{"compound": "BiPb2Cd2As3", "space_group": "C2", "method": "r²SCAN", "mass density [g/cm^3]": 6.939, "average nearest-neighbour interatomic distance [Å]": 2.704, "a [Å]": 14.21, "b [Å]": 6.292, "lattice parameter c [Å]": 6.422, "lattice parameter β (conventional cell) [°]": 116.6}
{"compound": "Cs2PbBr2ClI", "space_group": "I4mm", "method": "r²SCAN", "mass density [g/cm^3]": 4.087, "average nearest-neighbour interatomic distance [Å]": 3.149, "a [Å]": 5.920, "lattice parameter c [Å]": 18.44, "mean Br NN distance [Å]": 2.963, "mean Cl NN distance [Å]": 2.787}
{"compound": "Al4Sb3As", "space_group": "R-3m", "method": "r²SCAN", "mass density [g/cm^3]": 5.144, "average nearest-neighbour interatomic distance [Å]": 2.768, "a [Å]": 3.905, "lattice parameter c [Å]": 40.20, "mean bond length between the Sb site and its 6 nearest neighbours [Å]": 2.858}
{"compound": "BiCsTe2", "space_group": "R-3m", "method": "r²SCAN", "mass density [g/cm^3]": 5.971, "average nearest-neighbour interatomic distance [Å]": 3.345, "a [Å]": 4.626, "lattice parameter c [Å]": 26.89, "mean bond length between the Cs site and its 6 nearest neighbours [Å]": 3.834}
{"compound": "calcium metaantimonate (CaSb2O6)", "space_group": "C2/m", "method": "r²SCAN", "mass density [g/cm^3]": 5.007, "average nearest-neighbour interatomic distance [Å]": 1.981, "a [Å]": 10.04, "b [Å]": 3.914, "lattice parameter c [Å]": 7.307, "lattice parameter β (conventional cell) [°]": 118.8}
{"compound": "NbRbS2", "space_group": "P-6m2", "method": "r²SCAN", "mass density [g/cm^3]": 4.750, "average nearest-neighbour interatomic distance [Å]": 2.697, "a [Å]": 3.483, "lattice parameter c [Å]": 8.067, "mean bond length between the Rb site and its 14 nearest neighbours [Å]": 3.446}
{"compound": "Hf7TiN4", "space_group": "Imm2", "method": "r²SCAN", "mass density [g/cm^3]": 12.48, "average nearest-neighbour interatomic distance [Å]": 2.186, "a [Å]": 6.447, "b [Å]": 7.533, "lattice parameter c [Å]": 7.413, "average bond length from Ti to its 3 closest atoms [Å]": 2.142}
{"compound": "MoRu", "space_group": "P21/m", "method": "r²SCAN", "mass density [g/cm^3]": 11.14, "average nearest-neighbour interatomic distance [Å]": 2.662, "a [Å]": 2.784, "b [Å]": 3.778, "lattice parameter c [Å]": 5.587, "lattice parameter β (conventional cell) [°]": 90.01}
{"compound": "Al7CdCa2", "space_group": "P4mm", "method": "r²SCAN", "mass density [g/cm^3]": 2.979, "average nearest-neighbour interatomic distance [Å]": 2.749, "a [Å]": 4.299, "lattice parameter c [Å]": 11.51, "mean bond length between the Cd site and its 5 nearest neighbours [Å]": 2.711}
{"compound": "CaAgCsH4", "space_group": "I4mm", "method": "PBEsol", "mass density [g/cm^3]": 3.563, "average nearest-neighbour interatomic distance [Å]": 2.152, "a [Å]": 3.991, "lattice parameter c [Å]": 16.67, "mean bond length between the Ag site and its 9 nearest neighbours [Å]": 3.174}
{"compound": "tungsten dioxide (WO2)", "space_group": "C2/c", "method": "rVV10", "mass density [g/cm^3]": 10.35, "average nearest-neighbour interatomic distance [Å]": 2.015, "a [Å]": 5.686, "lattice parameter c [Å]": 4.806, "lattice parameter β (conventional cell) [°]": 117.9, "mean bond length between the W site and its 2 nearest neighbours [Å]": 2.015, "expt.": "WO2 (P21/c): density 11.05 g/cm³"}
{"compound": "Ba5Sb2P2", "space_group": "Cc", "method": "r²SCAN", "mass density [g/cm^3]": 4.927, "average nearest-neighbour interatomic distance [Å]": 3.153, "a [Å]": 17.31, "b [Å]": 8.756, "lattice parameter c [Å]": 8.828, "lattice parameter β (conventional cell) [°]": 90.70}
{"compound": "Mg2CaEuLa2", "space_group": "I4/mmm", "method": "PBEsol", "mass density [g/cm^3]": 4.351, "average nearest-neighbour interatomic distance [Å]": 3.435, "a [Å]": 5.532, "lattice parameter c [Å]": 25.86, "average first-shell bond length around the La site [Å]": 3.650}
{"compound": "GaInY2", "space_group": "Amm2", "method": "r²SCAN", "mass density [g/cm^3]": 5.758, "average nearest-neighbour interatomic distance [Å]": 2.927, "a [Å]": 4.191, "b [Å]": 4.469, "lattice parameter c [Å]": 11.16, "mean bond length between the Ga site and its 9 nearest neighbours [Å]": 3.088}
{"compound": "2H-gallium antimonide", "method": "r²SCAN", "mass density [g/cm^3]": 5.516, "average nearest-neighbour interatomic distance [Å]": 2.652, "a [Å]": 4.322, "lattice parameter c [Å]": 7.127, "closest interatomic contact involving gallium [Å]": 2.652, "expt.": "GaSb (F-43m): density 5.6137 g/cm³ (single crystal, 298 K)"}
{"compound": "zinc-blende aluminum nitride", "system": "ε_biax = +3% in the (001) plane", "method": "r²SCAN", "mass density [g/cm^3]": 3.190, "average nearest-neighbour interatomic distance [Å]": 1.908, "shortest Al–neighbor distance in the first coordination shell [Å]": 1.908, "longest center-to-vertex distance in the Al coordination polyhedron [Å]": 1.908, "out-of-plane strain normal to (001) [%]": -3.413, "expt.": "unstrained AlN (P63mc): density 3.23 g/cm³ (298 K)"}
{"compound": "cesium niobate (CsNbO3)", "space_group": "P4mm", "method": "r²SCAN", "mass density [g/cm^3]": 5.035, "average nearest-neighbour interatomic distance [Å]": 2.113, "a [Å]": 3.833, "lattice parameter c [Å]": 6.148, "mean bond length between the Cs site and its 12 nearest neighbours [Å]": 3.334}
{"compound": "delafossite palladium cobaltate", "space_group": "R-3m", "method": "r²SCAN", "mass density [g/cm^3]": 8.009, "average nearest-neighbour interatomic distance [Å]": 1.919, "a [Å]": 2.825, "lattice parameter c [Å]": 17.75, "mean bond length between the Co site and its 6 nearest neighbours [Å]": 1.892, "expt.": "a = 2.83, c = 17.743 Å (delafossite)"}
{"compound": "GaAl6P4As3", "space_group": "R3m", "method": "r²SCAN", "mass density [g/cm^3]": 3.201, "average nearest-neighbour interatomic distance [Å]": 2.393, "a [Å]": 3.933, "lattice parameter c [Å]": 67.42, "mean bond length between the Al site and its 4 nearest neighbours [Å]": 2.405}
{"compound": "MoSc2C2", "space_group": "C2/c", "method": "r²SCAN", "mass density [g/cm^3]": 4.962, "average nearest-neighbour interatomic distance [Å]": 2.127, "a [Å]": 5.475, "b [Å]": 9.780, "lattice parameter c [Å]": 5.489, "lattice parameter β (conventional cell) [°]": 107.1}
{"compound": "SrLaI5", "space_group": "C2/c", "method": "r²SCAN", "mass density [g/cm^3]": 5.127, "average nearest-neighbour interatomic distance [Å]": 3.315, "a [Å]": 6.438, "b [Å]": 21.94, "lattice parameter c [Å]": 7.931, "lattice parameter β (conventional cell) [°]": 95.37}
{"compound": "Al2B4As3Sb3", "space_group": "P3m1", "method": "r²SCAN", "mass density [g/cm^3]": 5.011, "average nearest-neighbour interatomic distance [Å]": 2.234, "a [Å]": 3.754, "mean bond length between the Al site and its 4 nearest neighbours [Å]": 2.418}
{"compound": "Mn3PtB2", "space_group": "Fmm2", "method": "r²SCAN", "mass density [g/cm^3]": 9.728, "average nearest-neighbour interatomic distance [Å]": 2.256, "a [Å]": 4.569, "b [Å]": 7.445, "lattice parameter c [Å]": 7.657, "mean bond length between the Pt site and its 15 nearest neighbours [Å]": 2.657}
{"compound": "Ca3SrTe2S2", "space_group": "Cmmm", "method": "r²SCAN", "mass density [g/cm^3]": 3.749, "average nearest-neighbour interatomic distance [Å]": 3.048, "a [Å]": 8.666, "b [Å]": 12.44, "lattice parameter c [Å]": 4.334, "average bond length from S to its 6 closest atoms [Å]": 3.079}